Computed values

Within r2SCANh, Ca7Ga16TeSe16S16 (P2) is found to have an E_form of -1.16 eV atom⁻¹.
Sr3SnO (P63/mmc) was studied in r2SCAN, where its E_form equals -1.67 eV atom⁻¹.
Within r2SCAN+rVV10, the silver scandium indium selenide Ag5ScIn4Se10 (I-42d) is found to have an E_form of -0.61 eV atom⁻¹.
the lanthanum nickel nitride La48Ni15N (Cm) was studied in r2SCAN, where its E_form equals -0.19 eV atom⁻¹.